First-principles data

We ran r²SCAN on Sc2GeN (P63/mmc) and found that its single-crystal elastic constant C11 is 239 GPa, its single-crystal elastic constant C12 is 69.5 GPa, its single-crystal elastic constant C13 is 76.4 GPa, its single-crystal elastic constant C33 is 259 GPa and its single-crystal elastic constant C44 is 92.8 GPa.

When CaYGa2 (Amm2) is calculated with r²SCAN, the single-crystal elastic constant C44 is 32.7 GPa, the single-crystal elastic constant C55 is 44.7 GPa and the single-crystal elastic constant C66 is 55.6 GPa.